Calculated properties

clean copper (111) surface, reaction Ru(EtCp)2 → Ru(EtCp)* + EtCp* (Ru(EtCp)2 = bis(ethylcyclopentadienyl)ruthenium) at a full inhibitor layer of butylsilane (bound by SiH3(nBu) → SiC4H11* + ½ H2; 6.1 per nm²), 1.48 nm² cell, gas at 10 Pa
functional: transition-state theory on rev-vdW-DF2//r²SCAN+rVV10
remark: not checked against measurements; a surface atom is drawn up, over an unknown barrier; from a constrained structure, not a true saddle; its electronic state is in doubt; with estimated vibrations
common logarithm of the forward reaction rate coefficient (per second, from the adsorbed state) at 250 °C: -35.6

clean (100)-oriented TiN surface, Mo(CO)6 adsorbed on a full inhibitor layer of benzotriazole (bound by benzotriazole → C6H4N3* + ½ H2; 5.0 per nm²), less one molecule per cell,, 1.78 nm² cell, gas at 10 Pa
functional: transition-state theory on rev-vdW-DF2//r²SCAN+rVV10
remark: not checked against measurements; with estimated vibrations
log₁₀ of the equilibrium fractional surface coverage of the undissociated molecule at 250 °C, reactions excluded: -10.3

amorphous SiO2 with 4.1 OH per nm², reaction Ru(tmm)(CO)3 → Ru(tmm)(CO)2* + CO (Ru(tmm)(CO)3 = tricarbonyl(trimethylenemethane)ruthenium) at a full inhibitor layer of (dimethylamino)dimethyl(octyl)silane (bound by SiMe2(nOct)(NMe2) + H* → SiC10H23* + C2H7N; 2.8 per nm²), 1.45 nm² cell
functional: rev-vdW-DF2//r²SCAN+rVV10
remark: not checked against measurements; from a constrained structure, not a true saddle; one patch of a glass that a learned potential made; the slab has a lower form
apparent barrier (transition state vs. separated reactants): 3.76 eV
activation barrier from the adsorbed state: 4.45 eV
shift of the transition-state energy by the inhibitor, inhibited less uninhibited surface, each at its best site: 2.67 eV

bare W(110), tris(methylcyclopentadienyl)yttrium adsorbed on a full inhibitor layer of aniline (bound by aniline → C6H6N* + ½ H2; 2.7 per nm²), 1.48 nm² cell
functional: transition-state theory on optB88-vdW//r²SCAN+rVV10
remark: not checked against measurements; with estimated vibrations
activation energy of non-dissociative desorption at 250 °C (Arrhenius): 1.12 eV
log10 of the molecular desorption rate constant in s⁻¹ at 150 °C: 4.9
log10 of the molecular desorption rate constant in s⁻¹ at 250 °C: 7.5
log10 of the molecular desorption rate constant in s⁻¹ at 350 °C: 9.2

a-Si3N4 slab terminated by NH2 (4.3 nm⁻²) and NH (4.3 nm⁻²), reaction N-H* + HfCl4 → N-HfCl3* + HCl at a full inhibitor layer of phenol (bound by phenol → C6H5O* + H*; 1.7 per nm²), 1.16 nm² cell
functional: ωB97M-V//r²SCAN+rVV10
remark: not checked against measurements; its edge-sharing tetrahedra may be unusually reactive; one patch of a glass that a learned potential made; the slab has a lower form
apparent barrier (transition state vs. separated reactants): -1.54 eV
activation barrier from the adsorbed state: 0.56 eV
shift of the transition-state energy by the inhibitor, inhibited less uninhibited surface, each at its best site: -0.21 eV
reaction energy from the separated reactants to the adsorbed products: -2.16 eV
overall reaction energy, separated reactants to separated products: -1.17 eV

(0001)-oriented Ru with a (2×2) superstructure of hcp-bound O (one O per four surface Ru atoms), tricarbonyl(trimethylenemethane)ruthenium adsorbed on a full inhibitor layer of (dimethylamino)trimethylsilane (bound by SiMe3(NMe2) → SiC3H9* + C2H6N*; 1.1 per nm²), 1.76 nm² cell
functional: transition-state theory on rev-vdW-DF2//r²SCAN+rVV10
remark: not checked against measurements; the inhibitors move aside, over an unknown barrier; with estimated vibrations
activation energy of non-dissociative desorption at 250 °C (Arrhenius): 1.54 eV
log10 of the molecular desorption rate constant in s⁻¹ at 150 °C: 2.3
log10 of the molecular desorption rate constant in s⁻¹ at 250 °C: 5.9
log10 of the molecular desorption rate constant in s⁻¹ at 350 °C: 8.2

amorphous HfO2 with 6.7 OH/nm², reaction Ge2H6 → GeH3* + GeH3*, 1.19 nm² cell
functional: ωB97M-V//r²SCAN+rVV10
remark: not checked against measurements; one patch of a glass that a learned potential made
reaction energy from the separated reactants to the adsorbed products, with the surface annealed: -0.08 eV